orthorhombic ordered MgSe₀.₁₂₅Te₀.₈₇₅ (No. 25), ε = +4.5% along [010], all other strain components zero; DFT-r2SCAN; hole effective mass mh* harmonically averaged over directions: 0.506 mₑ; ΔE vs. the undeformed cell: 12.13 meV per atom; uniaxial normal stress (compression negative): 2.563 GPa
alpha-CaF₂, uniaxial strain ∥ [111]: -1%; DFT-PBEsol; hole effective mass mh* harmonically averaged over directions: 1.968 mₑ; ΔE vs. the undeformed cell: 0.373 meV per atom; uniaxial normal stress (compression negative): -0.898 GPa
monoclinic ordered BeSiP₁.₅As₀.₅ (No. 5); DFT-r2SCAN; hole effective mass mh* harmonically averaged over directions: 0.284 mₑ; polycrystalline shear modulus in the Voigt-Reuss-Hill approximation: 73.32 GPa; Young's modulus (Voigt–Reuss–Hill average): 175.3 GPa; νH: 0.195; longitudinal sound speed in the polycrystalline material: 8.145 km s⁻¹
tetragonal KNa₂VO₄ (potassium sodium vanadium oxide) (No. 121); DFT-r2SCAN (remark: doubtful); hole effective mass mh* harmonically averaged over directions: 3.686 mₑ